Computed values

1. Ba3PbF8 (Pm-3m, no. 221): PBEsol+D3 formation energy per atom -3.82 eV/atom